compound; symmetry; theory; result
Ag2Zn9Ga; P4/mmm; r²SCAN; "Ag 4d electron count per atom (filled states) 9.8; centre of gravity of the occupied Ag 4d states with respect to the Fermi energy -5.70 eV; Zn 3d electron count per atom (filled states) 10; centre of gravity of the occupied Zn 3d states with respect to the Fermi energy -7.96 eV; Ga 4s electron count per atom (filled states) 1.7; centre of gravity of the occupied Ga 4s states with respect to the Fermi energy -6.63 eV"
tetragonal RbTl2CuBr5; I4cm; r²SCAN+U+rVV10; "Rb 4p electron count per atom (filled states) 6.0; centre of gravity of the occupied Rb 4p states with respect to the Fermi energy -9.68 eV; Tl 6s electron count per atom (filled states) 1.9; centre of gravity of the occupied Tl 6s states with respect to the Fermi energy -3.58 eV; Tl 6p electron count per atom (filled states) 0.9; Cu 3d electron count per atom (filled states) 9.6"
monoclinic tetraphosphorus pentasulfide (P4S5); P21; r²SCAN+rVV10; "P 3p electron count per atom (filled states) 3.0; S 3p electron count per atom (filled states) 4.4; occupied S 3p band center relative to the valence band maximum -2.72 eV"
cubic Cs2HgTeBr6; Fm-3m; r²SCAN+rVV10; "Te 5p electron count per atom (filled states) 3.2; Br 4p electron count per atom (filled states) 5.5; centre of gravity of the occupied Br 4p states with respect to the Fermi energy -3.75 eV"
tetragonal SrAg2O2; I41/amd; r²SCAN; "Ag 4d electron count per atom (filled states) 9.7; occupied Ag 4d band center relative to the valence band maximum -3.47 eV; O 2p electron count per atom (filled states) 5.2; occupied O 2p band center relative to the valence band maximum -2.76 eV"
monoclinic Cs2TlInBr6; P21/c; r²SCAN+rVV10; "Cs 5p electron count per atom (filled states) 6.0; occupied Cs 5p band center relative to the valence band maximum -7.22 eV; Tl 6s electron count per atom (filled states) 1.9; occupied Tl 6s band center relative to the valence band maximum -3.53 eV; Tl 6p electron count per atom (filled states) 0.9; In 5s electron count per atom (filled states) 0.9"
tetragonal RbNa2CuS2; I4/mmm; r²SCAN+rVV10; "Rb 4p electron count per atom (filled states) 6.0; occupied Rb 4p band center relative to the valence band maximum -11.36 eV; Cu 3d electron count per atom (filled states) 9.7; occupied Cu 3d band center relative to the valence band maximum -1.54 eV; S 3p electron count per atom (filled states) 5.3; occupied S 3p band center relative to the valence band maximum -1.90 eV"
fluorite-type AuGa2; -; r²SCAN; "Au 5d electron count per atom (filled states) 9.4; centre of gravity of the occupied Au 5d states with respect to the Fermi energy -5.79 eV; Ga 4s electron count per atom (filled states) 1.2; centre of gravity of the occupied Ga 4s states with respect to the Fermi energy -6.32 eV; Ga 4p electron count per atom (filled states) 2.0; centre of gravity of the occupied Ga 4p states with respect to the Fermi energy -4.00 eV"